Calculated properties

LaMg5In7 [Imm2] by r2SCAN meta-GGA → electrons per atom (filled shells, In 5p) 2.4, band centre from the Fermi level (filled shells, In 5p) -2.94 eV
Nb3SeBr3Cl4 [P3m1] by r2SCAN+SOC → valence spin splitting 0.00 meV, conduction spin splitting 0.00 meV
ZnZrF6 [R-3] by r2SCAN+SOC → r2SCAN gap with the coupling 6.61 eV
Co3Si [P63/mmc] by r2SCAN meta-GGA → log moment slope with log volume 1.24, hydrostatic bulk modulus 219 GPa